DFT results

[HSE06 on r2SCAN geometries] In-Ga-Zn oxide (amorphous, 3:2:1 metal atomic ratio), nearest metal to an H on metal at an O vacancy holding two H (charge +2) (remark: such values missed their lab check; a learned potential made the glass): arithmetic mean of the unsigned ⁷¹Ga quadrupole couplings C_Q (eQV_zz/h) at 4 such gallium sites = 22.7 MHz, minimum magnitude of C_Q(⁷¹Ga) over 4 such Ga sites = 17.1 MHz, magnitude of the strongest ⁷¹Ga NMR quadrupolar coupling C_Q among 4 such Ga sites = 34.1 MHz, SD (1σ) of absolute ⁷¹Ga C_Q values (4 Ga sites) = 7.7 MHz
[HSE06 on r2SCAN geometries] a-Ga₂O₃, metal with a share of the trapped electrons at interstitial H (charge -1; with two electrons trapped on metals) (remark: such values missed their lab check; a learned potential made the glass; some sites may ionize in a larger cell; most sites include a lasting rearrangement of the glass): arithmetic mean of the unsigned ⁷¹Ga quadrupole couplings C_Q (eQV_zz/h) at 60 such gallium sites = 26.5 MHz, minimum magnitude of C_Q(⁷¹Ga) over 60 such Ga sites = 9.9 MHz, magnitude of the strongest ⁷¹Ga NMR quadrupolar coupling C_Q among 60 such Ga sites = 47.7 MHz, SD (1σ) of absolute ⁷¹Ga C_Q values (60 Ga sites) = 6.5 MHz, mean absolute ⁷¹Ga quadrupolar coupling constant C_Q for the 45 GaO_3 sites = 26.7 MHz, mean absolute ⁷¹Ga quadrupolar coupling constant C_Q for the 14 GaO_4 sites = 24.1 MHz
[r2SCAN] In-Ga-Zn oxide (amorphous, 1:3:2 metal atomic ratio), metal atom (of those within 4 Å) whose 1s level changes most at interstitial H (charge +1) (remark: such values missed their lab check; a learned potential made the glass; some sites include a lasting rearrangement of the glass): magnitude of the strongest ⁷¹Ga NMR quadrupolar coupling C_Q among 15 such Ga sites = 35.4 MHz, SD (1σ) of absolute ⁷¹Ga C_Q values (15 Ga sites) = 7.9 MHz
[HSE06 on r2SCAN geometries] amorphous In-Ga-Zn oxide (In:Ga:Zn = 2:1:2), nearest metal to an H on metal at interstitial H (charge -1) (remark: such values missed their lab check; a learned potential made the glass; some sites include a lasting rearrangement of the glass; most sites probably have a lower form): arithmetic mean of the unsigned ⁷¹Ga quadrupole couplings C_Q (eQV_zz/h) at 5 such gallium sites = 16.6 MHz, minimum magnitude of C_Q(⁷¹Ga) over 5 such Ga sites = 10.3 MHz, magnitude of the strongest ⁷¹Ga NMR quadrupolar coupling C_Q among 5 such Ga sites = 23.5 MHz, SD (1σ) of absolute ⁷¹Ga C_Q values (5 Ga sites) = 6.0 MHz